{"formula": "OH-terminated α-cristobalite SiO2(101) bearing 4.9 single Si–OH groups per square nanometer", "case": "C atom (in C13H17HfO4; bonded to H, 2 C and Hf; C-C 1.48 to 1.54 Å, C-Hf 2.29 Å) of the adsorbed product of the step O-Hf(MeCp)2(OMe)* + O3 → O-Hf(MeCp)(OMe)(MeCpO3)* (earlier: Hf(MeCp)2Me(OMe) binds at O-H and loses Me as CH4), coverage 0.61 per nm²", "xc": "r2SCAN+rVV10", "remark": "the product may have lower forms", "bond length C-H [Å]": 1.10, "height above the adsorbate-free surface's top heavy atom [Å]": 2.4}